First-principles data

Hf2SSeTe2 in Cm, #8 by PBE+D3(BJ) -> electronic DOS in a window of about ±0.2 eV centered on the Fermi energy 0.155 states/eV per atom
γ-InSe in R3m, rhombohedral, 2D sheet, layer count 1 by MS2 -> ionization potential 6.20 eV
hcp Co in P6$_{3}$/mmc, hexagonal by PBE -> length of lattice vector a 2.494 Å, length of lattice vector c 4.028 Å, density ρ 9.017 g/cm³, mean nearest-neighbor separation 2.476 Å, minimum interatomic distance 2.476 Å; vs lab value: a = 2.506, c = 4.069 Å (hcp), density 8.9 g/cm³ (α, hexagonal)
Mg$_{3}$ZnO$_{4}$ in P4/mmm, tetragonal, (110) face, slab thickness = 10.7 Å by PBE+D3(BJ) -> calculated VBM–CBM gap 2.58 eV
Hf2ZrTiWN5 in Imm2 by PET-OMat-S (machine-learned potential) -> highest Γ-point phonon frequency of the simulation cell 571.9 1/cm
RbPbI3 in Pnma, (010) surface, 4.7 Å film by PBEsol -> mean nearest-neighbor separation 3.106 Å, separation of the film's two opposite outermost atomic planes 5.017 Å, minimum interatomic distance 2.944 Å
LuAl$_{3}$ in P6$_{3}$/mmc, hexagonal, (0001) face, slab thickness = 9.2 Å by BLYP -> calculated VBM–CBM gap 0.00 eV; vs lab value: bulk LuAl3 (Pm-3m): band gap 0 eV (a metal, no gap)
Sn2Pt2S2SbSe5 in Cm, far pair by PBE+D3(BJ) -> electronic DOS in a window of about ±0.4 eV centered on the Fermi energy 0.289 states/eV per atom, binding energy E$_{b}$ of the defect pair (negative for attraction) 0.662 eV
Mg$_{4}$ZnO$_{5}$ in R$\bar{3}$m, rhombohedral, silver incorporated on the magnesium sublattice (site 2 of 2), 1/16 substitution by PBE -> net spin magnetic moment per cell 1 μ_B, largest atomic spin magnetic moment 0.392 μ_B
HfZrW$_{2}$N$_{4}$O$_{4}$ in P1, triclinic by PBEsol -> density ρ 9.686 g/cm³, mean nearest-neighbor separation 1.979 Å, length of lattice vector a 5.016 Å, lattice parameter b 5.045 Å, length of lattice vector c 5.199 Å, average distance from Hf to its 7 nearest neighbors 2.154 Å
B2 CoAl, (110) face, slab thickness = 16.2 Å by RPBE (remark: doubtful: it includes the strain energy of another functional's geometry) -> surface energy per unit area 1.94 J/m2
GeSi3 in R-3m, N substituting for Ge, 1 in 8 by PBE -> substitution energy 1.57 eV